{"compound": "Y8GeP3S4", "space_group": "R-3m", "system": "(0001) facet, terminated by 4 Y, with GeP3 beneath", "method": "r²SCAN", "WF [eV]": 3.73}
{"compound": "Y2Pt3CuSi4", "space_group": "P-4m2", "system": "(112) facet, PtSi-terminated, with Y2PtCuSi2 beneath", "method": "r²SCAN", "WF [eV]": 4.24}